First-principles data

Sr2BiAlO6 [Fm-3m]; r2SCAN; highest NQR line (O) 1.88 MHz
W12SiB6 [Im-3]; r2SCAN; highest NQR line (B) 0.324 MHz